{"compound": "cubic AlRh₇", "space_group": "Fm3̄m", "method": "GFN1-xTB (tight binding)", "longitudinal sound speed in the polycrystalline material [km/s]": 5.334, "polycrystalline shear wave velocity [km/s]": 3.043, "Debye temperature from elastic constants [K]": 422.8}